gaseous Hf(OMe)3(SMe)⁻, doublet, anion of: (methanethiolato)trimethoxohafnium by ωB97X-D3(BJ) (remark: the ion is at best metastable) → maximum O-Hf-S angle 136 degrees